At the DFT-PBE level, MoHfCN (space group P3m1, no. 156) shows a formation energy from the elements of -0.7 eV per atom. At the DFT-PBEsol level, CdCoSi2As2 (space group R3m, no. 160) shows a formation energy from the elements of 0.1 eV per atom. At the DFT-PBE level, IrPtNiAl3 (space group P4mm) shows a formation energy from the elements of -0.8 eV per atom. According to DFT-PBE, In2AlGaO6 (space group Cm) has a formation energy from the elements of -1.9 eV per atom. According to r²SCAN+rVV10, rhombohedral BiAgSe2 (remark: doubtful: it includes the strain energy of another functional's geometry) has a formation energy from the elements of -0.3 eV per atom. As measured, BiAgSe2 (P-3m1) has a formation enthalpy of -94.1 kJ/mol (298 K, EMF). According to r²SCAN+D3(BJ), yttrium scandium gallium nitride (YScGaN3) (space group P3m1, no. 156) has a formation energy from the elements of -1.4 eV per atom. According to AM05, WMoSe4 (space group P-3m1) (remark: doubtful: it includes the strain energy of another functional's geometry) has a formation energy from the elements of -0.6 eV per atom. At the MACE-MPA-0 (machine-learned potential) level, PdCuIr4 (space group P4/mmm) shows a formation energy from the elements of 0.8 eV per atom. According to PET-MAD-S 1.6 (machine-learned potential), Nb2Zr2Si3Ge (space group Pm, no. 6) has a formation energy from the elements of -0.8 eV per atom. According to DFT (LDA), magnesium cadmium zinc selenide (MgCdZn2Se4) (space group Pm, no. 6) (remark: doubtful: it includes the strain energy of another functional's geometry) has a formation energy from the elements of -0.8 eV per atom. According to PBEsol+D3(BJ), GaB2Al3N6 (space group P31m) (remark: doubtful: it includes the strain energy of another functional's geometry) has a formation energy from the elements of -1.1 eV per atom. At the PBE+D3(BJ) level, TiMoS2Se2 (space group P3m1) shows a formation energy from the elements of -1.0 eV per atom. At the DFT-r2SCAN level, zinc hafnium oxide (ZnHfO3) (space group Cm, no. 8) (remark: doubtful: it includes the strain energy of another functional's geometry) shows a formation energy from the elements of -2.7 eV per atom. According to rev-vdW-DF2, gallium aluminum nitride (GaAlN2) (space group R-3m, no. 166) has a formation energy from the elements of -0.8 eV per atom. At the DFT-PBEsol level, HfV4C3 (space group P63/mmc) shows a formation energy from the elements of -0.5 eV per atom. According to DFT-PBE, gold oxide (AuO2) (space group Fd-3m, no. 227) (remark: doubtful) has a formation energy from the elements of 0.4 eV per atom. According to DFT-PBE, barium lead tin oxide (Ba2PbSnO6) (space group P4/mmm, no. 123) has a formation energy from the elements of -1.9 eV per atom. According to PET-MAD-S 1.6+D3(BJ) (machine-learned potential), indium aluminum nitride (InAlN2) (space group I-42d, no. 122) has a formation energy from the elements of -0.9 eV per atom. At the vdW-DF level, zinc oxide (ZnO) (space group P42/mnm, no. 136) shows a formation energy from the elements of -1.7 eV per atom. In experiments on ZnO (zincite, P63mc), the formation enthalpy is -1.8048 eV/atom (298 K). At the SCAN level, PtCo3GeSi3 (space group R3, no. 146) (remark: doubtful: it includes the strain energy of another functional's geometry) shows a formation energy from the elements of -0.4 eV per atom. According to DFT-PBEsol, CoPtSi4 (space group I41/amd) has a formation energy from the elements of -0.6 eV per atom. At the DFT-PBE level, Ga3AsSb2 (space group P3m1, no. 156) shows a formation energy from the elements of -0.2 eV per atom. According to DFT-PBEsol, ruthenium tin silicide (Ru4SnSi3) (space group R3, no. 146) has a formation energy from the elements of -0.5 eV per atom. At the revTPSS level, intermetallic Hg3Al (space group I4/mmm, no. 139) (remark: doubtful: it includes the strain energy of another functional's geometry) shows a formation energy from the elements of 0.1 eV per atom. At the r²SCAN+rVV10 level, Pb6Sn2Se5Te3 (space group Pm, no. 6) (remark: doubtful: it includes the strain energy of another functional's geometry) shows a formation energy from the elements of -0.5 eV per atom. According to DFT-r2SCAN, hafnium titanium vanadium nitride (HfTiVN3) (space group P3m1, no. 156) has a formation energy from the elements of -1.7 eV per atom. At the rVV10 level, titanium molybdenum tantalum selenide (TiMo2TaSe8) (space group Pmm2, no. 25) shows a formation energy from the elements of -0.7 eV per atom. According to DFT-PBE, scandium gallium aluminum selenide (Sc2GaAlSe6) (space group R3, no. 146) has a formation energy from the elements of -1.1 eV per atom. At the DFT (LDA) level, B8N7P (space group Fmm2, no. 42) shows a formation energy from the elements of -1.1 eV per atom. According to DFT-r2SCAN, PbGeZrTiO6 (space group Pmm2, no. 25) (remark: doubtful: it includes the strain energy of another functional's geometry) has a formation energy from the elements of -2.5 eV per atom. At the PET-MAD-S 1.6 (machine-learned potential) level, GeAl2 (space group P-3m1) shows a formation energy from the elements of 0.2 eV per atom. At the DFT-PBE level, Cd5Ge3H (space group I4/mcm, no. 140) shows a formation energy from the elements of 0.2 eV per atom.